Relaxed structures from a DFT study of Mn substituting for Al at the coincidence interface of Al-terminated θ-CuAl2(001) with Ta-terminated WC-type TaN(0001)

They can include metastable forms and reference structures, such as a clean host or a free molecule. Learned potentials proposed many of the starting structures, and made any amorphous part.

A slab (Al62Cu31N45Ta60), relaxed in r2SCAN with the first 48 atoms held:
198
Lattice="6.0007 6.0007 0 -12.0015 6.0007 0 0 0 35.52" pbc="T T F"
N 1.68 2.054 13.746
N -9.531 5.256 13.701
N -1.928 5.659 13.749
N 5.671 6.046 13.747
N -4.745 6.469 13.737
N -7.523 7.259 13.728
N -5.535 9.249 13.729
N -1.137 2.862 13.8
N -3.934 3.651 13.75
N 3.668 4.057 13.757
N -6.737 4.447 13.77
N 0.883 4.844 13.791
N 2.879 6.842 13.792
N 0.071 7.654 13.776
N -2.721 8.462 13.771
Ta -2.366 4.076 15.233
Ta -5.137 4.861 15.187
Ta -7.973 5.676 15.172
Ta -0.339 6.023 15.22
Ta -10.721 6.429 15.155
Ta -3.154 6.846 15.186
Ta 1.687 8.048 15.224
Ta -8.712 8.436 15.191
Ta -3.969 9.682 15.174
Ta -6.727 10.421 15.196
Ta -1.525 1.22 15.271
Ta 0.488 3.234 15.269
Ta 2.478 5.23 15.32
Ta -5.948 7.657 15.251
Ta -1.124 8.832 15.311
Cu -6.841 4.748 17.242
Cu -3.059 8.53 17.239
Cu -9.945 7.494 17.337
Cu -5.804 11.642 17.342
Cu -2.603 2.602 17.419
Cu -0.912 4.29 17.423
Al -4.739 3.614 17.632
Al -9.335 5.018 17.601
Al -1.927 6.425 17.613
Al -4.758 6.456 17.589
Al 0.818 6.852 17.598
Al -8.035 9.699 17.561
Al -7.471 7.071 17.698
Al -5.394 9.16 17.7
Al -0.283 1.967 17.804
Al 1.44 4.119 17.8
Al 3.557 6.237 17.795
Al -1.16 8.836 18.72
Ta -1.534 1.257 6.513
Ta 0.467 3.257 6.513
Ta -2.331 4.054 6.514
Ta -5.13 4.853 6.507
Ta 2.467 5.257 6.514
Ta -7.932 5.655 6.5
Ta -0.331 6.055 6.515
Ta -10.735 6.458 6.503
Ta -3.13 6.854 6.507
Ta -5.932 7.655 6.5
Ta 1.669 8.055 6.515
Ta -8.734 8.458 6.504
Ta -1.129 8.854 6.508
Ta -3.931 9.655 6.5
Ta -6.734 10.458 6.504
N 1.665 2.059 7.98
N -1.133 2.856 7.989
N -3.932 3.654 7.987
N 3.665 4.059 7.981
N -6.732 4.454 7.979
N 0.868 4.856 7.99
N -9.534 5.257 7.973
N -1.931 5.655 7.987
N 5.665 6.059 7.98
N -4.732 6.455 7.978
N 2.868 6.856 7.99
N -7.534 7.257 7.973
N 0.069 7.655 7.988
N -2.731 8.455 7.979
N -5.534 9.258 7.973
Ta -1.528 1.251 9.416
Ta 0.472 3.252 9.415
Ta -2.326 4.05 9.414
Ta -5.126 4.849 9.405
Ta 2.473 5.251 9.417
Ta -7.927 5.65 9.396
Ta -0.326 6.05 9.416
Ta -10.729 6.452 9.399
Ta -3.126 6.85 9.405
Ta -5.927 7.651 9.397
Ta 1.674 8.05 9.416
Ta -8.729 8.452 9.401
Ta -1.125 8.849 9.409
Ta -3.926 9.65 9.396
Ta -6.729 10.452 9.401
N -9.531 5.253 10.846
N 1.668 2.058 10.859
N -1.13 2.853 10.879
N -3.93 3.651 10.87
N 3.667 4.057 10.863
N -6.73 4.449 10.861
N 0.871 4.853 10.88
N -1.928 5.653 10.87
N 5.666 6.056 10.86
N -4.731 6.454 10.858
N 2.871 6.853 10.88
N -7.53 7.255 10.851
N 0.07 7.653 10.875
N -2.726 8.454 10.862
N -5.532 9.254 10.851
Ta -1.529 1.252 12.337
Ta 0.471 3.251 12.336
Ta -2.327 4.05 12.325
Ta -5.129 4.849 12.31
Ta 2.473 5.251 12.34
Ta -7.926 5.649 12.295
Ta -0.324 6.051 12.329
Ta -10.731 6.453 12.293
Ta -3.126 6.852 12.311
Ta -5.928 7.652 12.303
Ta 1.673 8.048 12.329
Ta -8.728 8.453 12.305
Ta -1.126 8.85 12.333
Ta -3.925 9.65 12.295
Ta -6.73 10.452 12.305
Cu -3.786 1.993 19.335
Cu -9.163 8.37 19.333
Cu -6.717 10.844 19.308
Cu -0.322 5.441 19.351
Cu -3.556 7.991 19.449
Cu -6.36 5.248 19.48
Al -2.276 3.941 19.846
Al -10.607 6.27 19.914
Al -1.485 1.142 20.362
Al 0.537 3.158 20.392
Al -8.66 4.331 20.634
Al 1.59 6.074 20.646
Al -5.48 9.133 20.638
Al -5.531 3.159 20.736
Al 3.413 4.253 20.686
Al -4.273 5.943 20.678
Al -7.42 7.181 20.694
Al -1.452 7.207 20.729
Cu -3.445 2.204 21.68
Cu -0.517 5.109 21.72
Cu -9.531 8.067 21.679
Cu -6.422 11.206 21.651
Cu -3.485 8.191 21.822
Cu -6.517 5.159 21.897
Al 0.415 1.221 22.823
Al 3.474 6.135 22.832
Al 0.49 7.153 22.828
Al -1.462 3.147 22.919
Al 1.517 4.139 22.893
Al -4.416 4.242 22.928
Al -2.533 6.107 22.88
Al -5.553 7.231 22.949
Al -7.522 9.13 22.853
Al -8.577 6.057 23.009
Al -1.449 9.107 23.059
Al -4.507 10.148 23.08
Cu -3.555 2.186 24.065
Cu -9.541 8.118 24.134
Cu -6.571 11.2 24.091
Cu -0.471 5.232 24.243
Cu -6.415 5.139 24.344
Cu -3.505 8.141 24.255
Cu -6.105 8.864 24.798
Al -10.447 6.062 25.128
Al -1.493 1.179 25.202
Al 0.485 3.064 25.228
Al 1.837 5.789 25.209
Al 0.018 7.733 25.365
Cu -2.001 3.645 25.483
Al 3.689 3.875 25.547
Al -2.415 6.287 25.481
Al -7.666 7.016 25.458
Al -4.427 4.227 25.633
Al -1.917 9.61 25.814
Al -4.904 7.061 25.985
Cu -4.291 9.719 26.056
Cu -3.688 1.955 26.431
Cu -6.349 11.219 26.614
Cu -9.659 7.887 26.738
Cu -6.363 5.279 26.823
Al -0.591 5.029 26.956
Al -6.358 8.914 27.427
Al 0.008 1.592 27.581
Al 1.812 4.082 27.587
Al 3.628 6.081 27.566
Al -10.127 5.416 27.798
Al -1.318 7.605 27.756
Al -2.213 3.063 28.043
Al -3.232 5.617 27.957
Al 1.111 6.684 28.091
Al -5.05 3.459 28.191
Al -7.981 6.899 28.211
Al -3.715 8.546 28.301
Al -7.639 4.25 28.697
Al -5.532 6.627 28.898

A slab (Al61Cu31MnN45Ta60, net moment 3.1 μB), relaxed in r2SCAN with the first 48 atoms held:
198
Lattice="6.0007 6.0007 0 -12.0015 6.0007 0 0 0 35.52" pbc="T T F"
N 1.68 2.054 13.746
N -9.531 5.256 13.701
N -1.928 5.659 13.749
N 5.671 6.046 13.747
N -4.745 6.469 13.737
N -7.523 7.259 13.728
N -5.535 9.249 13.729
N -1.137 2.862 13.8
N -3.934 3.651 13.75
N 3.668 4.057 13.757
N -6.737 4.447 13.77
N 0.883 4.844 13.791
N 2.879 6.842 13.792
N 0.071 7.654 13.776
N -2.721 8.462 13.771
Ta -2.366 4.076 15.233
Ta -5.137 4.861 15.187
Ta -7.973 5.676 15.172
Ta -0.339 6.023 15.22
Ta -10.721 6.429 15.155
Ta -3.154 6.846 15.186
Ta 1.687 8.048 15.224
Ta -8.712 8.436 15.191
Ta -3.969 9.682 15.174
Ta -6.727 10.421 15.196
Ta -1.525 1.22 15.271
Ta 0.488 3.234 15.269
Ta 2.478 5.23 15.32
Ta -5.948 7.657 15.251
Ta -1.124 8.832 15.311
Cu -6.841 4.748 17.242
Cu -3.059 8.53 17.239
Cu -9.945 7.494 17.337
Cu -5.804 11.642 17.342
Cu -2.603 2.602 17.419
Cu -0.912 4.29 17.423
Al -4.739 3.614 17.632
Al -9.335 5.018 17.601
Al -1.927 6.425 17.613
Al -4.758 6.456 17.589
Al 0.818 6.852 17.598
Al -8.035 9.699 17.561
Al -7.471 7.071 17.698
Al -5.394 9.16 17.7
Al -0.283 1.967 17.804
Al 1.44 4.119 17.8
Al 3.557 6.237 17.795
Al -1.16 8.836 18.72
Mn -2.252 9.975 4.311
Ta -1.536 1.258 6.51
Ta 0.465 3.259 6.51
Ta -2.334 4.058 6.513
Ta -5.125 4.851 6.491
Ta 2.468 5.256 6.51
Ta -7.924 5.667 6.505
Ta -0.329 6.053 6.513
Ta -10.738 6.461 6.492
Ta -3.128 6.848 6.491
Ta -5.931 7.655 6.495
Ta 1.67 8.054 6.514
Ta -8.729 8.456 6.503
Ta -1.107 8.831 6.525
Ta -3.943 9.647 6.505
Ta -6.733 10.452 6.503
N 1.664 2.06 7.974
N -1.132 2.855 7.987
N -3.929 3.653 7.983
N 3.665 4.059 7.978
N -6.726 4.456 7.976
N 0.868 4.855 7.988
N -9.54 5.263 7.97
N -1.93 5.652 7.983
N 5.664 6.06 7.974
N -4.729 6.452 7.968
N 2.868 6.856 7.988
N -7.533 7.269 7.974
N 0.08 7.644 7.994
N -2.733 8.448 7.977
N -5.545 9.256 7.974
Ta -1.528 1.251 9.415
Ta 0.472 3.251 9.415
Ta -2.326 4.049 9.415
Ta -5.126 4.849 9.404
Ta 2.473 5.251 9.416
Ta -7.928 5.65 9.397
Ta -0.325 6.048 9.418
Ta -10.73 6.452 9.397
Ta -3.126 6.849 9.404
Ta -5.927 7.65 9.398
Ta 1.676 8.049 9.418
Ta -8.73 8.453 9.402
Ta -1.126 8.85 9.413
Ta -3.927 9.651 9.397
Ta -6.73 10.453 9.402
N -9.531 5.253 10.846
N 1.667 2.058 10.859
N -1.13 2.853 10.878
N -3.93 3.651 10.87
N 3.667 4.057 10.862
N -6.73 4.449 10.861
N 0.871 4.853 10.879
N -1.928 5.653 10.87
N 5.666 6.057 10.859
N -4.73 6.453 10.857
N 2.871 6.853 10.88
N -7.53 7.255 10.851
N 0.071 7.653 10.876
N -2.726 8.453 10.861
N -5.532 9.254 10.851
Ta -1.528 1.252 12.337
Ta 0.471 3.251 12.336
Ta -2.327 4.05 12.325
Ta -5.128 4.849 12.31
Ta 2.473 5.251 12.34
Ta -7.926 5.649 12.295
Ta -0.324 6.051 12.329
Ta -10.731 6.454 12.293
Ta -3.126 6.852 12.31
Ta -5.928 7.651 12.303
Ta 1.673 8.048 12.33
Ta -8.728 8.454 12.305
Ta -1.126 8.85 12.333
Ta -3.925 9.65 12.295
Ta -6.73 10.452 12.305
Cu -3.779 1.979 19.347
Cu -9.138 8.393 19.308
Cu -6.731 10.841 19.3
Cu -0.333 5.452 19.368
Cu -6.314 5.253 19.459
Cu -3.549 7.986 19.458
Al -2.275 3.936 19.874
Al -10.621 6.294 19.873
Al -1.507 1.147 20.37
Al 0.526 3.177 20.387
Al -5.462 9.15 20.632
Al -2.678 10.326 20.617
Al -5.525 3.137 20.739
Al 3.381 4.294 20.675
Al -4.245 5.957 20.704
Al 1.532 6.124 20.731
Al -7.387 7.195 20.657
Al -1.474 7.207 20.774
Cu -9.522 8.073 21.615
Cu -6.427 11.224 21.623
Cu -3.455 2.198 21.718
Cu -0.553 5.135 21.75
Cu -6.506 5.167 21.843
Cu -3.509 8.171 21.858
Al 0.418 1.27 22.75
Al -7.448 9.128 22.807
Al -4.376 4.247 22.887
Al 1.517 4.176 22.877
Al 3.458 6.145 22.881
Al -1.464 3.165 22.951
Al -8.593 6.055 22.952
Al -5.535 7.213 23.022
Al 0.445 7.169 23.009
Al -1.497 9.107 22.991
Al -2.528 6.158 23.058
Al -4.507 10.148 23.077
Cu -9.495 8.159 24.032
Cu -6.538 11.251 24.029
Cu -3.53 2.226 24.107
Cu -6.375 5.072 24.235
Cu -0.488 5.185 24.262
Cu -3.542 8.162 24.375
Cu -6.029 8.961 24.884
Al -10.545 6.235 25.094
Al -1.459 1.198 25.239
Al 0.569 3.096 25.174
Al 3.595 4.088 25.233
Al -8.557 4.284 25.286
Al 1.648 5.96 25.311
Al -7.64 7.01 25.306
Al -0.154 8.464 25.428
Cu -1.927 3.681 25.572
Al -4.243 4.383 25.606
Al -2.292 6.374 25.742
Al -5.036 6.956 26.045
Cu -3.639 2.034 26.452
Cu -6.316 11.15 26.53
Cu -6.439 4.942 26.633
Cu -9.405 7.908 26.764
Cu -4.415 9.339 26.756
Al -0.45 4.831 27.155
Al -6.947 8.923 27.339
Al 0.165 1.793 27.51
Al 2.115 4.126 27.476
Al -10.161 5.638 27.669
Al 3.906 6.257 27.723
Al -1.04 7.376 27.913
Al -2.21 9.827 27.956
Al -5.084 3.252 28.102
Al 1.369 6.554 28.136
Al -2.206 3.021 28.168
Al -7.726 6.546 28.159
Al -3.585 7.515 28.237
Al -5.348 5.738 28.838

A slab (Al61Cu31MnN45Ta60, net moment 2.7 μB), relaxed in r2SCAN with the first 48 atoms held:
198
Lattice="6.0007 6.0007 0 -12.0015 6.0007 0 0 0 35.52" pbc="T T F"
N 1.68 2.054 13.746
N -9.531 5.256 13.701
N -1.928 5.659 13.749
N 5.671 6.046 13.747
N -4.745 6.469 13.737
N -7.523 7.259 13.728
N -5.535 9.249 13.729
N -1.137 2.862 13.8
N -3.934 3.651 13.75
N 3.668 4.057 13.757
N -6.737 4.447 13.77
N 0.883 4.844 13.791
N 2.879 6.842 13.792
N 0.071 7.654 13.776
N -2.721 8.462 13.771
Ta -2.366 4.076 15.233
Ta -5.137 4.861 15.187
Ta -7.973 5.676 15.172
Ta -0.339 6.023 15.22
Ta -10.721 6.429 15.155
Ta -3.154 6.846 15.186
Ta 1.687 8.048 15.224
Ta -8.712 8.436 15.191
Ta -3.969 9.682 15.174
Ta -6.727 10.421 15.196
Ta -1.525 1.22 15.271
Ta 0.488 3.234 15.269
Ta 2.478 5.23 15.32
Ta -5.948 7.657 15.251
Ta -1.124 8.832 15.311
Cu -6.841 4.748 17.242
Cu -3.059 8.53 17.239
Cu -9.945 7.494 17.337
Cu -5.804 11.642 17.342
Cu -2.603 2.602 17.419
Cu -0.912 4.29 17.423
Al -4.739 3.614 17.632
Al -9.335 5.018 17.601
Al -1.927 6.425 17.613
Al -4.758 6.456 17.589
Al 0.818 6.852 17.598
Al -8.035 9.699 17.561
Al -7.471 7.071 17.698
Al -5.394 9.16 17.7
Al -0.283 1.967 17.804
Al 1.44 4.119 17.8
Al 3.557 6.237 17.795
Al -1.16 8.836 18.72
Mn -1.996 5.727 4.312
Ta -1.533 1.252 6.515
Ta 0.457 3.267 6.501
Ta -2.327 4.04 6.516
Ta -5.115 4.85 6.489
Ta 2.471 5.256 6.515
Ta -7.922 5.645 6.498
Ta -0.316 6.051 6.518
Ta -10.735 6.464 6.499
Ta -3.14 6.864 6.521
Ta -5.936 7.656 6.497
Ta 1.677 8.047 6.512
Ta -8.741 8.457 6.5
Ta -1.126 8.839 6.49
Ta -3.932 9.66 6.497
Ta -6.737 10.46 6.502
N 1.665 2.059 7.973
N -1.127 2.846 7.993
N -3.939 3.65 7.988
N 3.667 4.057 7.979
N -6.73 4.452 7.962
N 0.877 4.85 7.994
N -9.534 5.258 7.968
N -1.931 5.655 7.987
N 5.667 6.057 7.978
N -4.745 6.456 7.981
N 2.87 6.854 7.992
N -7.535 7.257 7.969
N 0.073 7.663 7.989
N -2.732 8.469 7.981
N -5.536 9.259 7.971
Ta -1.527 1.25 9.419
Ta 0.473 3.251 9.415
Ta -2.327 4.05 9.415
Ta -5.128 4.849 9.402
Ta 2.474 5.25 9.42
Ta -7.927 5.65 9.393
Ta -0.326 6.051 9.416
Ta -10.729 6.452 9.397
Ta -3.127 6.851 9.407
Ta -5.928 7.65 9.398
Ta 1.673 8.05 9.419
Ta -8.729 8.452 9.4
Ta -1.125 8.851 9.406
Ta -3.926 9.652 9.396
Ta -6.728 10.451 9.402
N -9.531 5.254 10.845
N 1.667 2.058 10.858
N -1.13 2.853 10.879
N -3.93 3.651 10.87
N 3.668 4.056 10.863
N -6.73 4.449 10.859
N 0.871 4.853 10.881
N -1.928 5.653 10.87
N 5.667 6.056 10.86
N -4.732 6.454 10.858
N 2.871 6.852 10.883
N -7.531 7.255 10.85
N 0.07 7.654 10.875
N -2.726 8.454 10.861
N -5.532 9.254 10.852
Ta -1.528 1.252 12.338
Ta 0.471 3.251 12.336
Ta -2.327 4.05 12.324
Ta -5.129 4.849 12.309
Ta 2.473 5.251 12.34
Ta -7.926 5.649 12.294
Ta -0.324 6.051 12.329
Ta -10.73 6.453 12.293
Ta -3.126 6.853 12.31
Ta -5.928 7.652 12.303
Ta 1.673 8.048 12.33
Ta -8.728 8.453 12.304
Ta -1.126 8.851 12.332
Ta -3.925 9.65 12.295
Ta -6.73 10.452 12.306
Cu -3.779 1.978 19.347
Cu -9.139 8.394 19.308
Cu -6.731 10.841 19.3
Cu -0.334 5.452 19.368
Cu -6.314 5.254 19.459
Cu -3.549 7.987 19.458
Al -2.277 3.937 19.872
Al -10.621 6.295 19.873
Al -1.508 1.148 20.369
Al 0.525 3.178 20.387
Al -5.462 9.151 20.632
Al -2.678 10.327 20.617
Al -5.525 3.138 20.739
Al 3.38 4.294 20.674
Al -4.244 5.956 20.703
Al 1.531 6.125 20.732
Al -7.388 7.196 20.656
Al -1.475 7.208 20.774
Cu -9.524 8.073 21.614
Cu -6.428 11.225 21.623
Cu -3.455 2.199 21.718
Cu -0.554 5.136 21.75
Cu -6.506 5.168 21.842
Cu -3.51 8.172 21.858
Al 0.417 1.271 22.75
Al -7.449 9.129 22.808
Al -4.377 4.248 22.887
Al 1.517 4.177 22.876
Al 3.458 6.147 22.882
Al -1.466 3.167 22.951
Al -8.594 6.056 22.951
Al -5.536 7.214 23.022
Al 0.445 7.171 23.009
Al -1.498 9.108 22.991
Al -2.529 6.159 23.06
Al -4.508 10.149 23.077
Cu -9.495 8.159 24.031
Cu -6.539 11.252 24.03
Cu -3.53 2.227 24.108
Cu -6.376 5.075 24.234
Cu -0.487 5.186 24.262
Cu -3.543 8.164 24.375
Cu -6.029 8.962 24.884
Al -10.546 6.236 25.093
Al -1.458 1.2 25.24
Al 0.569 3.097 25.173
Al 3.595 4.087 25.234
Al -8.557 4.286 25.286
Al 1.649 5.961 25.311
Al -7.641 7.012 25.305
Al -0.154 8.466 25.428
Cu -1.927 3.683 25.57
Al -4.243 4.386 25.605
Al -2.293 6.377 25.744
Al -5.037 6.958 26.047
Cu -3.637 2.036 26.453
Cu -6.317 11.15 26.53
Cu -6.44 4.943 26.632
Cu -9.405 7.91 26.764
Cu -4.413 9.34 26.757
Al -0.446 4.836 27.149
Al -6.946 8.923 27.339
Al 0.166 1.801 27.511
Al 2.117 4.13 27.478
Al -10.161 5.641 27.667
Al 3.91 6.263 27.728
Al -1.04 7.378 27.915
Al -2.21 9.829 27.958
Al -5.085 3.256 28.101
Al 1.37 6.557 28.137
Al -2.205 3.03 28.167
Al -7.726 6.547 28.158
Al -3.585 7.516 28.24
Al -5.35 5.739 28.838
